First-principles data

CsCl-type ScRh / r²SCAN / unscreened Drude plasma frequency ħω_p 4.57 eV / lowest volume plasmon energy E_p 10.94 eV / localised surface plasmon Q factor (−ε_1/ε_2) for 633 nm light 0.63 / α_s (opaque sample) 41 % / fraction of daylight transmitted by a 10-nm-thick film 46 % / interband ε_2 averaged over 800–2500 nm 42
Ba2ScHO3 [P4/nmm, tetragonal] / r²SCAN / effective mass of electrons 0.87 mₑ
RbK2AlP2 [Ibam, orthorhombic] / r2SCAN+rVV10 / electric field gradient V_zz at P -3.52 ×10²¹ V/m² / asymmetry parameter η of the P EFG tensor 0.19
LaZn2InAl [I-4m2, tetragonal] / r²SCAN / lightness (L*) 80 / CIELAB a* (+ red, − green) 1 / color parameter b* -1 / metric chroma C*_ab 2
RaMg2S3 [Immm] / r²SCAN / density of states effective mass for electrons 0.46 mₑ / effective conduction band density of states (300 K) 7.9e+18 per cm³ / gap to the next-higher conduction band 0.81 eV / effective hole mass 0.61 mₑ / hole DOS mass m_dh 0.67 mₑ / N_V (300 K) 1.4e+19 per cm³
SrAgBiCl6 [P-31c, trigonal] / r2SCAN+rVV10 / enthalpy of formation -1.62 eV per atom
Ti2CS [P63/mmc] / r²SCAN / K_0 189 GPa; vs experiment: bulk modulus = 145 GPa (sound velocities)
TlCdCl3 [Pnma, orthorhombic] / r2SCAN+rVV10 shifted to the HSE06 gap / n_a(589 nm) 2.06 / refractive index n along [010] at λ = 589 nm 2.07 / refractive index n in the crystallographic c direction at λ = 589 nm 2.06